Computed values

Calculations on the band of the bend of SiH bonded to Ge and two Si (2 modes per cell) at the reacting site after the step SiH4(g) → SiH3* + H* (at the two atoms of one dimer (bare Si and bare Ge)) on (001) face of silicon (2×1 structure, rest of the surface covered with H) (2.4 nm² cell) with r²SCAN+rVV10 (remark: the product may have lower forms) yield an intensity-weighted ⟨ν̃_harm⟩ of 622 1/cm and a vibrational wavenumber in the harmonic approximation with hydrogen exchanged for deuterium of 461 1/cm.
With rev-vdW-DF2, we obtain for the band of the Hf-N stretch of N bonded to two C and Hf (mixed with the rock of CH3 bonded to N; one mode per cell) at the reacting site after the step O-Hf(C5H5)(NMe2)2* → O-HfH(C5H5)(NMe2)* + MeN=CH2 (earlier: HfCp(NMe2)3 binds at O-H and loses NMe2 as HNMe2) on SiO2(101) (α-cristobalite, 4.9 single silanols/nm²) (1.6 nm² cell) (remark: such values missed their lab check in r2SCAN+rVV10; the product may have lower forms) a harmonic wavenumber of 528 1/cm.
Calculations on Al incorporated on the Si sublattice neighboring a Si-on-N antisite defect in β-Si3N4 (charge +4, Cs symmetry, local vibrational mode: the highest of 3, mostly of atoms other than the defect's Al, in a phonon gap) with RPBE at r²SCAN's lattice (remark: its lab check passed, but had no case like this) yield a harmonic wavenumber of 795 1/cm.
With PBEsol, we obtain for the band of the S-H stretch of SH bonded to Ge (4 modes per cell) on Ge(100)-(2×1), with one SH and one H on each dimer, and every SH on the same side of the row (1.3 nm² cell) an intensity-weighted ⟨ν̃_harm⟩ of 2463 1/cm.